Compound & Space group & System & Method & Remark & Result \\
\hline
cubic ZnCoZrSc & F$\bar{4}$3m & tantalum replacing scandium, substituted fraction x = 1/8 & HSE06 hybrid DFT & - & N(E) within ~0.4 eV of E$_F$ 0.459 states/eV per atom; spin polarization around the Fermi energy 23.70 %; total spin moment per cell 6.253 μB; maximum local spin moment 1.911 μB \\
tetragonal Ga$_4$ZnIr & I4/mcm & neutral gallium antisite on the iridium site, supercell of 24 atoms & DFT-LDA & - & N(E) within ~0.4 eV of E$_F$ 0.370 states/eV per atom \\
MgHf4InC2 & P-6m2 & Cd substituting for In, 1 in 4 & HSE06 hybrid DFT & - & N(E) within ~0.4 eV of E$_F$ 0.383 states/eV per atom \\
tetragonal RhTaZr$_2$ & P4/mmm & neutral zirconium antisite on the tantalum site, supercell of 32 atoms & r2SCAN+SOC & - & N(E) within ~0.4 eV of E$_F$ 0.848 states/eV per atom \\
monoclinic NbHf$_6$C$_4$N$_3$ & Cm & - & HSE06 hybrid DFT & - & N(E) within ~0.4 eV of E$_F$ 0.174 states/eV per atom \\
YHf5In8 & P4/mbm & far pair & r2SCAN+SOC & - & N(E) within ~0.4 eV of E$_F$ 0.599 states/eV per atom \\
tetragonal ordered RuGe$_{0.25}$Si$_{0.75}$ & P4/mmm & arsenic replacing germanium, substituted fraction x = 1/4 & DFT-LDA & - & N(E) within ~0.4 eV of E$_F$ 0.226 states/eV per atom \\
monoclinic Ir$_2$VSe$_6$ & C2/m & - & r2SCAN meta-GGA & - & N(E) within ~0.4 eV of E$_F$ 0.507 states/eV per atom \\
orthorhombic MoNbTa$_2$B$_4$ & Amm2 & neutral boron vacancy (site 3 of 3), supercell of 24 atoms & r2SCAN+SOC & - & N(E) within ~0.4 eV of E$_F$ 0.256 states/eV per atom \\
tetragonal Nb$_5$BaO$_8$ & P4/m & neutral niobium vacancy (4-fold site), supercell of 28 atoms & r2SCAN meta-GGA & - & N(E) within ~0.4 eV of E$_F$ 0.244 states/eV per atom \\
monoclinic Cu$_4$Pd & C2/m & gold replacing palladium, substituted fraction x = 1/6 & HSE12 & - & N(E) within ~0.4 eV of E$_F$ 0.218 states/eV per atom \\
monoclinic PdSrPO$_5$ & C2/c & iridium replacing palladium, substituted fraction x = 1/4 & vdW-DF-C09 & doubtful: a missing or small moment may come from starting with too little spin, or none & N(E) within ~0.4 eV of E$_F$ 0.158 states/eV per atom; total spin moment per cell 0.001 μB; maximum local spin moment 0.001 μB \\